DFT results

zinc-blende ZnS, C-on-S substitution; DFT (r2SCAN) (remark: this charge state isn't settled); nearest-neighbor C-Zn distance (charge state 0): 2.03 Å; displacement of C from the lattice site in charge state 0: 0.10 Å; nearest-neighbor C-Zn distance (charge state -1): 1.97 Å; displacement of C from the lattice site in charge state -1: 0.08 Å